Calculated properties

Q: What does r²SCAN+rVV10 give for LaSr3P3 in R3c, No. 161?
A: The G is 30 GPa and the Young modulus is 75 GPa.

Task: estimate the r2SCAN result for VH2 in I4/mmm.
Answer: ρ_calc 4.40 g/cm^3, E_hull (compound itself excluded from the hull) -92 meV/atom and total DOS at the Fermi energy 0.41 per eV per atom
Measurements on VH2 (Fm-3m) find a density of 4.55 g/cm³.

Q: What does r2SCAN give for LiAg2AsTeS3 in Pmn21?
A: The K0 is 35 GPa.

Task: estimate the the Boltzmann equation for a metal (r²SCAN, scaled by Ziman's formula, with PBEsol's spin-orbit correction) result for HfScN2 in R-3m, No. 166 (spin-orbit: if heavy).
Answer: phonon-limited resistivity at 77 K from the Ziman formula (r2SCAN, including any spin-orbit correction) 0.76 μΩ cm